monoclinic Al$_{4}$GaInN$_{3}$P$_{3}$ (space group Cm), under uniaxial strain of +3% in the [100] direction by DFT-PBEsol → lowest optical phonon at the zone centre (negative if imaginary) 88.22 cm⁻¹